Calculated properties

Within DFT-r2SCAN, TaNb2Si5Ge (No. 1) is found to have a bulk modulus B of 183 GPa.